Calculated properties

DFT (PBE) predicts that Ge1 Pb2 S2 Se1 [P3m1] has an average volume per atom of 25.9 Å³/atom.
DFT (PBEsol) gives N3 V1 Zr2 [C2/m] (biaxially strained by -1% in the (001) plane) an average volume per atom of 10.8 Å³/atom.
PET-OMat-S (machine-learned potential) predicts that MnZn4 [Im-3m] (+2% uniaxial strain along [001]) (remark: not the ground state) has an average volume per atom of 19.2 Å³/atom.
rigid-ion Morse (force field) predicts that Mg6 O7 Zn1 [R-3m] (+1% [11-20] uniaxial strain) has an average volume per atom of 9.5 Å³/atom.